{"compound": "Mg₃Zn₃S₄Se₂", "space_group": "P3m1", "system": "fixed Cd₃Zn₃S₄Se₂ cell", "method": "SCAN", "calculated direct band gap [eV]": 2.045}
{"compound": "Rb₂SiSe₃", "space_group": "P1̄", "method": "DFT-LDA", "direction-averaged hole mass mh (harmonic mean) [m_e]": 1.562}
{"compound": "Ge₅Si₂C", "space_group": "P3m1", "method": "DFT (PBEsol)", "remark": "without LO-TO splitting", "highest phonon wavenumber at q = 0 (without LO–TO splitting) [cm-1]": 729}
{"compound": "LuNbO₄", "space_group": "Cmcm", "method": "r2SCAN meta-GGA", "remark": "without LO-TO splitting", "highest phonon wavenumber at q = 0 (without LO–TO splitting) [cm-1]": 896}
{"compound": "Cu₂NiPbO₄", "space_group": "P2/m", "method": "DFT (PBEsol)", "remark": "not the ground state", "E_f [eV per atom]": -0.65}
{"compound": "Hf3VC2Si2", "space_group": "P3m1", "method": "HSE06 hybrid DFT", "remark": "doubtful: it includes the strain energy of another functional's geometry", "E_f [eV per atom]": -0.76}
{"compound": "ScRhCuAu", "space_group": "Pmmm", "method": "HSEsol", "average DOS within approximately ±0.2 eV of the Fermi level [states/eV per atom]": 0.114}
{"compound": "YSc₂Pt₆Pd₃", "space_group": "C2/m", "method": "PET-OMat-S (machine-learned potential)", "V/N [Å³/atom]": 16.5}
{"compound": "Sn₃C", "space_group": "R3̄m", "method": "AM05", "remark": "doubtful", "Fermi velocity averaged over the Fermi surface [10⁵ m/s]": 9.813}
{"compound": "Nb₂WSi₆", "space_group": "C222", "method": "DFT (PBEsol)", "lowest zone-center optical phonon frequency (negative if imaginary) [cm-1]": 145.3}
{"compound": "YRhNiIn", "space_group": "Imm2", "method": "DFT (PBEsol)", "average DOS within approximately ±0.4 eV of the Fermi level [states/eV per atom]": 0.680, "maximum phonon frequency at Γ (simulation cell) [cm-1]": 199.6}
{"compound": "ZrFeNiSi2", "space_group": "I-4m2", "method": "MACE-MPA-0 (machine-learned potential)", "remark": "without LO-TO splitting", "highest phonon wavenumber at q = 0 (without LO–TO splitting) [cm-1]": 418}